Computed values

According to r2SCAN, neutral Li in an interstitial position in Ba4PbSn3O12 [Im-3m, cubic] (40-atom supercell) has a largest shift of a host atom of 0.316 Å.
At the HISS+SOC level, a (110)-oriented surface of chalcopyrite CdSnSb2 (13.8 Å thick layer) shows a calculated smallest direct gap of 0.979 eV.
At the r2SCAN+D4 level, a nanosheet of LaH2Cl [R-3m, rhombohedral] (1-layer-thick film) shows an energy of formation of -1.46 eV/atom.
At the r2SCAN+D3(BJ) level, Hf3Zr2S9Se [P3m1, trigonal] shows a lattice constant a of 3.658 Å and a lattice constant c of 29.48 Å.
At the Hartree-Fock level, CdMg2Zn2O5 [C2, monoclinic] (remark: doubtful: it includes the strain energy of another functional's geometry) shows an energy of mixing from CdZn4O5 and CdMg4O5 in the I-4 structure of -4.101 meV/atom.
At the HSE06 level, Au2Cu [Pnma, orthorhombic] shows a calculated band gap of 0.00 eV.
According to GLLB-SC, Y2S2Se [Immm, orthorhombic] has a calculated band gap of 3.76 eV.
According to PBEsol, BaGaAl [P3m1] has a density of states within about 0.4 eV of the Fermi level of 0.700 states/eV per atom.